Task: estimate the DFT-HSE06 result for antifluorite dilithium oxide (110) (11.3 Å thick).
Answer: surface formation energy 1.01 J/m²

Task: estimate the DFT-r2SCAN result for neutral antisite germanium on the silicon sublattice (site 8 of 9) in SnGe4Si9 in R3m (42-site supercell, all Δμ = 0 relative to the elemental phases).
Answer: E_f -0.01 eV

Q: What does BEEF-vdW give for Y3Ru2Zn in P4/mmm?
A: The density of states within about 0.2 eV of the Fermi energy is 0.646 states/eV per atom.

Q: What does v2-sregTM give for Ti5Nb3CN7 in Cm?
A: The density of states within about 0.4 eV of the Fermi energy is 0.412 states/eV per atom.